- Na₃AsSe₄ in I4̄3m: PET-OMAD-S (machine-learned potential) incompressibility 23 GPa